Calculated properties

DFT (r2SCAN) predicts that CaNi2GeAs (space group I4mm) has a mean Bader charge (Ca) of 1.41 e, a mean Bader charge (Ni) of -0.17 e, a mean Bader charge (Ge) of -0.32 e and a mean Bader charge (As) of -0.75 e. r2SCAN+U predicts that BiMnSbO6 (space group P-31c, No. 163) has an electron density of states mass of 2.6 m_e, an effective density of conduction states at 300 K of 1e+20 per cm³, a distance to the next conduction band of its spin of 0.05 eV, a hole mass of 0.58 m_e, a hole density of states mass of 0.55 m_e and an effective density of valence states at 300 K of 1e+19 per cm³. DFT (r2SCAN) predicts that YPtAg (space group Cmcm, No. 63) has a theoretical band gap with spin-orbit coupling of 0.00 eV. DFT (r2SCAN) predicts that NaAcCr2O8 (space group I-4m2, No. 119) has a mean Bader charge (Na) of 0.92 e, a mean Bader charge (Cr) of 2.20 e, a mean Bader charge (Ac) of 2.41 e and a mean Bader charge (O) of -0.97 e. r2SCAN+rVV10 gives C26H24Cl2CoN8O10S2 (space group P-1, No. 2) a mean Bader charge (Co) of 1.39 e, a mean Bader charge (C) of 0.27 e, a mean Bader charge (O) of -1.08 e, a mean Bader charge (N) of -1.02 e, a mean Bader charge (H) of 0.14 e and a mean Bader charge (S) of 0.40 e. r2SCAN+U gives perovskite FeTiO3 (space group Pnma) a mean Bader charge (Fe) of 1.48 e, a mean Bader charge (Ti) of 2.40 e and a mean Bader charge (O) of -1.29 e. r2SCAN+rVV10 gives Ba2Hg3Sb2 (space group C2/m, No. 12) a theoretical band gap of 0.00 eV. As measured, Sm2S3 (Pnma) has a band gap of 1.71 eV (orthorhombic). hybrid DFT (HSE06) predicts that α-samarium(III) sulfide (remark: 4f levels left out) has a theoretical band gap of 1.50 eV.